Simulation summary

Compound  Symmetry  experimental value  Method  Shear modulus [GPa]  Tensile modulus [GPa]
Tl2Ca(CN2)2  P-3m1, No. 164  -  r²SCAN+rVV10  11  29
Li3MgScZrN4  Cm, No. 8  -  r²SCAN  113  267
BeSiB2P4  I-4  -  r²SCAN  112  261
Hg2HfSe2  P-3m1  -  r²SCAN+rVV10  17  41
K2Ba6CuTa3Nb6O30  P2/m  -  r²SCAN  50  125
Sc7C5  C2/m, No. 12  -  r²SCAN  47  126
CuSc3O6  Ibca, No. 73  -  r²SCAN  79  204
NaBiCd4O4(BO3)2  Pnma  -  r²SCAN  38  103
WFeSi  Pnma, No. 62  -  r²SCAN  105  274
Ni3Rh2AgGa4Bi  P4/nmm, No. 129  -  r²SCAN  40  109
Li2PbHgTe4  I-42m, No. 121  -  r²SCAN+rVV10  9  25
nickel nitrate  P2_1/c, No. 14  -  r²SCAN+U+rVV10  31  76
Cu3MgCdIn3Si4S16  P-4  -  r²SCAN  21  55
V2W2O11  Pnma, No. 62  -  r²SCAN  26  58
Sc3C2  C2/m, No. 12  -  r²SCAN  72  177
silicon arsenide  P6_3/mmc, No. 194  -  r²SCAN  21  50
MgTa2N4  R-3, No. 148  -  r²SCAN  34  95
WSi2  Fddd  WSi2 (I4/mmm): shear modulus = 204 GPa, Young's modulus = 468 GPa  r²SCAN  134  338
KIn3Ga2O8  R-3m, No. 166  -  r²SCAN  69  179
LiCa3YMg3S8  R-3m, No. 166  -  PBEsol  41  102
ZrO(SeO3)  Pnma, No. 62  -  r²SCAN+rVV10  38  97
Pd15Se2  P4mm  -  r²SCAN  38  105
Y2C2Te  I4_1/amd, No. 141  -  r²SCAN+rVV10  42  108
Ni4In2RhRuO12  R3  -  r²SCAN  72  191
Y9CN5F6  Cm, No. 8  -  r²SCAN  81  200
RaHfS3  Pnma, No. 62  -  r²SCAN+rVV10  32  81
Pt7Al  Fm-3m, No. 225  -  r²SCAN  68  187
Pd3Pt3Sn2Si  P-62m, No. 189  -  r²SCAN  50  136
CuMg6Ni11O18  P-1  -  r²SCAN+U  111  279
Mg2Pt3B  P4_332, No. 212  -  r²SCAN  51  140
Zr3Pb2B4  P-6m2, No. 187  -  r²SCAN  81  191
CaLa3Co4Al8  Cmcm, No. 63  -  r²SCAN  44  110